1. YNiSn (Pnma), r2SCAN-relaxed structure, b < a < c: r2SCAN + Boltzmann transport with a constant mean free path (remark: not checked against measurements) orbital contribution to the transverse MR ratio (3-axis avg., B·λ = 100 T·nm) 2.3 %, orbital contribution to the transverse MR ratio (3-axis avg., B·λ = 1000 T·nm) 47 %, orbital magnetoresistance with field parallel to current (average of three axes, B times mean free path = 100 T nm) 1.3 %, orbital magnetoresistance with field parallel to current (average of three axes, B times mean free path = 1000 T nm) 25 %
2. oP10-CrB4, at the r2SCAN equilibrium geometry, lattice constants ordered c < a < b: r2SCAN + Boltzmann transport with a constant mean free path (remark: not checked against measurements) orbital contribution to the transverse MR ratio (3-axis avg., B·λ = 100 T·nm) 1.8 %, orbital contribution to the transverse MR ratio (3-axis avg., B·λ = 1000 T·nm) 67 %, orbital magnetoresistance with field parallel to current (average of three axes, B times mean free path = 100 T nm) 0.88 %, orbital magnetoresistance with field parallel to current (average of three axes, B times mean free path = 1000 T nm) 17 %
3. HfAuGa (P-6m2), at the r2SCAN equilibrium geometry: PBEsol + Boltzmann transport with a constant mean free path (remark: not checked against measurements) orbital contribution to the transverse MR ratio (3-axis avg., B·λ = 100 T·nm) 0.62 %, orbital contribution to the transverse MR ratio (3-axis avg., B·λ = 1000 T·nm) 36 %, orbital magnetoresistance with field parallel to current (average of three axes, B times mean free path = 100 T nm) 0.26 %, orbital magnetoresistance with field parallel to current (average of three axes, B times mean free path = 1000 T nm) 11 %
4. antifluorite Ir2P, at the r2SCAN equilibrium geometry: HSE06 + Boltzmann transport with a constant mean free path (remark: not checked against measurements; the lattice has imaginary phonons at 295 K in one or more functionals) orbital contribution to the transverse MR ratio (3-axis avg., B·λ = 100 T·nm) 0.45 %, orbital contribution to the transverse MR ratio (3-axis avg., B·λ = 1000 T·nm) 15 %, orbital magnetoresistance with field parallel to current (average of three axes, B times mean free path = 100 T nm) 0.13 %, orbital magnetoresistance with field parallel to current (average of three axes, B times mean free path = 1000 T nm) 3.0 %